Calculated properties

1. Cs2AgAuCl4F2 [Fmmm]: HSEsol (remark: doubtful: it includes the strain energy of another functional's geometry) alloy formation enthalpy from the I4/mmm parent compounds Cs2AgAuF6 and Cs2AgAuCl6 15.41 meV per atom